First-principles data

We ran optB86b-vdW on the (1 0 0) surface of Sr₂HgAsSb [Cmc2₁, No. 36] (9.2 Å film) and found that its E_vac − E_VBM is 4.41 eV.

We ran HSEsol on a two-dimensional (2D) nanosheet of BaSeS [Cmcm, No. 63] (1 layer) and found that its E_vac − E_VBM is 5.35 eV.

We ran LDA on the (1 1 0) surface of InGaNAs [Pmc2₁, No. 26] (13.2 Å film) and found that its E_vac − E_VBM is 5.24 eV.

When the (112̄0) surface of RbRuF₆ (rubidium hexafluororuthenate(V)) [R3̄m, No. 166] (3.9 Å film) is calculated with r2SCAN, the E_vac − E_VBM is 8.31 eV.

When a (100) slab of CdHgS₂ (about 10 Å thick ({110} on the underlying cubic axes), with Te for the outermost S) is calculated with LDA, the E_vac − E_VBM is 4.88 eV.

We ran HSE06 on the (010) surface of CuHgInTe3 [Cm] (8.9 Å film) and found that its E_vac − E_VBM is 5.25 eV.

We ran PBEsol on the (1 0 0) surface of InTaO₄ (indium tantalate) [Cmmm, No. 65] (6.8 Å film) and found that its E_vac − E_VBM is 7.32 eV.

When a two-dimensional (2D) nanosheet of ZrSn₄S₂Se₈ [Cm, No. 8] (2 layers) is calculated with r²SCAN-L, the E_vac − E_VBM is 6.01 eV.